| Crystal | Space group | System | Method | Remark | Cell volume per atom [Å³ per atom] |
|---|---|---|---|---|---|
| SnGeSi2O8 | P1 | uniaxial strain ε = +0.75% along [001] | rigid-ion Morse (force field) | doubtful | 20 |
| AgBiMn2O6 | Cmmm | - | PBE+U | - | 11 |